r2SCAN on HSE06 geometries predicts that the phosphorus–phosphorus complex (P_Si–P_Si) in zircon-type hafnium(IV) silicate (charge +1, spin 1/2, about C1 symmetry, nucleus: O with 1 P at 1.60 Å and 2 Hf at 2.23 to 2.29 Å, 1.6 Å from the atom with the most spin) (remark: this charge is never the stable one; in a test radical the isotropic part was over 25% off the all-electron value) has a ¹⁷O hyperfine coupling (A_xx + A_yy + A_zz)/3 of -22.4 MHz and a ¹⁷O anisotropic HFCC A_aniso (A∥ = A_iso + 2A_aniso) of -4.38 MHz. DD-PBE0 on HSE06 geometries gives Cl on O's site next to Nb on Zr's site in monoclinic ZrO2 [P21/c] (charge -1, spin 1/2, on the O site with 3 Zr at a mean 2.09 Å, about C1 symmetry, nucleus: O with 3 Zr at 2.12 to 2.18 Å and 1 Nb at 2.20 Å, 2.2 Å from the atom with the most spin) a ¹⁷O hyperfine coupling (A_xx + A_yy + A_zz)/3 of -0.92 MHz, a ¹⁷O anisotropic HFCC A_aniso (A∥ = A_iso + 2A_aniso) of -4.85 MHz, a nuclear quadrupole coupling constant of ¹⁷O of -0.56 MHz and a Voronoi spin population of the atom of 0.043 electrons. r2SCAN on HSE06 geometries predicts that the scandium–vacancy complex (Sc_Mg–V_Mg) in rock-salt magnesium monoxide (charge +2, spin 3/2, about C2v symmetry, nucleus: O with 6 Mg at 2.09 to 2.13 Å, 5.12 Å from the atom with the most spin, mean of 2 alike) (remark: in a test radical the isotropic part was over 25% off the all-electron value) has a ¹⁷O hyperfine coupling (A_xx + A_yy + A_zz)/3 of -1.59 MHz and a ¹⁷O anisotropic HFCC A_aniso (A∥ = A_iso + 2A_aniso) of -2.30 MHz. r2SCAN on HSE06 geometries predicts that N on O's site next to N on O's site in HfO2 [Pca21] (charge +1, spin 1/2, on the O site with 3 Hf at a mean 2.10 Å and the O site with 3 Hf at a mean 2.10 Å, about C1 symmetry, nucleus: O with 4 Hf at 2.11 to 2.25 Å, 3.14 Å from the atom with the most spin) (remark: the electron may be partly the host's own; in a test radical the isotropic part was over 25% off the all-electron value) has a ¹⁷O hyperfine coupling (A_xx + A_yy + A_zz)/3 of -4.27 MHz and a ¹⁷O anisotropic HFCC A_aniso (A∥ = A_iso + 2A_aniso) of -1.63 MHz. DD-PBE0 on HSE06 geometries gives the magnesium–vacancy complex (Mg_Hf–V_O) in HfZrO4 (hafnium zirconate) [#7] (polar orthorhombic phase, Hf and Zr in alternate (001) planes, charge +1, spin 1/2, on the O site with 2 Hf and 1 Zr at a mean 2.11 Å, about C1 symmetry, nucleus: O with 2 Zr at 2.15 to 2.26 Å and 1 Mg at 2.21 Å, with the most spin) (remark: this charge is never the stable one) a ¹⁷O hyperfine coupling (A_xx + A_yy + A_zz)/3 of -42.4 MHz, a ¹⁷O anisotropic HFCC A_aniso (A∥ = A_iso + 2A_aniso) of -122 MHz, a nuclear quadrupole coupling constant of ¹⁷O of -13.8 MHz and a Voronoi spin population of the atom of 0.810 electrons. r2SCAN on HSE06 geometries predicts that the chlorine–fluorine complex (Cl_O–F_O) in α-aluminum(III) oxide [#167] (charge -1, spin 1/2, about C1 symmetry, nucleus: O with 4 Al at 1.79 to 2.02 Å, 2.67 Å from the atom with the most spin) (remark: this charge is never the stable one; in a test radical the isotropic part was over 25% off the all-electron value) has a ¹⁷O hyperfine coupling (A_xx + A_yy + A_zz)/3 of -98.0 MHz and a ¹⁷O anisotropic HFCC A_aniso (A∥ = A_iso + 2A_aniso) of -11.0 MHz. DD-PBE0 on HSE06 geometries gives Ca on Y's site next to Si on Y's site in cubic Y2O3 [Ia-3] (charge -1, spin 1/2, on the Y site with 6 O at a mean 2.28 Å and the Y site with 6 O at a mean 2.28 Å, about C1 symmetry, nucleus: O with 4 Y at 2.22 to 2.37 Å, 2.37 Å from the atom with the most spin) (remark: this charge is never the stable one) a ¹⁷O hyperfine coupling (A_xx + A_yy + A_zz)/3 of -17.4 MHz, a ¹⁷O anisotropic HFCC A_aniso (A∥ = A_iso + 2A_aniso) of -3.16 MHz, a nuclear quadrupole coupling constant of ¹⁷O of -0.94 MHz and a Voronoi spin population of the atom of 0.061 electrons. PBEsol on HSE06 geometries gives the iron–zinc complex (Fe_Ga–Zn_Ga) in beta-gallium sesquioxide [#12] (charge 0, spin 2, on the Ga site with 4 O at a mean 1.84 Å and the Ga site with 6 O at a mean 2.00 Å, about C1 symmetry, nucleus: O with 3 Ga at 1.88 to 2.12 Å and 1 Fe at 1.99 Å, 1.99 Å from the atom with the most spin) a ¹⁷O hyperfine coupling (A_xx + A_yy + A_zz)/3 of -8.23 MHz, a ¹⁷O anisotropic HFCC A_aniso (A∥ = A_iso + 2A_aniso) of -1.56 MHz, a nuclear quadrupole coupling constant of ¹⁷O of 2.08 MHz and a Voronoi spin population of the atom of 0.049 electrons. PBEsol on HSE06 geometries gives the tungsten–vacancy complex (W_In–V_In) in c-diindium trioxide (charge +1, spin 1/2, on the In site with 6 O at a mean 2.18 Å and the In site with 6 O at a mean 2.19 Å, about C1 symmetry, nucleus: O with 4 In at 2.16 to 2.22 Å, 2.66 Å from the atom with the most spin) (remark: this charge is never the stable one) a ¹⁷O hyperfine coupling (A_xx + A_yy + A_zz)/3 of -2.05 MHz, a ¹⁷O anisotropic HFCC A_aniso (A∥ = A_iso + 2A_aniso) of -14.9 MHz and a Voronoi spin population of the atom of 0.092 electrons. PBEsol on HSE06 geometries gives iridium at the silicon position in α-quartz silicon(IV) oxide (charge -1, spin 1, about C2 symmetry, nucleus: O with 1 Si at 1.60 Å and 1 Ir at 1.95 Å, 1.95 Å from the atom with the most spin, mean of 2 alike) a ¹⁷O hyperfine coupling (A_xx + A_yy + A_zz)/3 of -3.57 MHz, a ¹⁷O anisotropic HFCC A_aniso (A∥ = A_iso + 2A_aniso) of -11.2 MHz, a nuclear quadrupole coupling constant of ¹⁷O of -4.84 MHz and a Voronoi spin population of the atom of 0.138 electrons. r2SCAN on HSE06 geometries predicts that the aluminum–hydrogen complex (Al_Ti–H_i) in anatase titanium(IV) oxide (charge +1, spin 1/2, about Cs symmetry, nucleus: O with 3 Ti at 1.92 to 1.99 Å, 2.73 Å from the atom with the most spin, mean of 2 alike) (remark: a lower, rearranged state exists; in a test radical the isotropic part was over 25% off the all-electron value) has a ¹⁷O hyperfine coupling (A_xx + A_yy + A_zz)/3 of -10.2 MHz and a ¹⁷O anisotropic HFCC A_aniso (A∥ = A_iso + 2A_aniso) of -7.53 MHz. r2SCAN on HSE06 geometries predicts that the aluminum–aluminum complex (Al_Ge–Al_Ge) in tetragonal germanium(IV) oxide (charge -1, spin 1/2, about Cs symmetry, nucleus: O with 2 Ge at 1.85 to 1.88 Å and 1 Al at 1.88 Å, 2.65 Å from the atom with the most spin, mean of 2 alike) (remark: in a test radical the isotropic part was over 25% off the all-electron value) has a ¹⁷O hyperfine coupling (A_xx + A_yy + A_zz)/3 of -4.71 MHz and a ¹⁷O anisotropic HFCC A_aniso (A∥ = A_iso + 2A_aniso) of -6.53 MHz.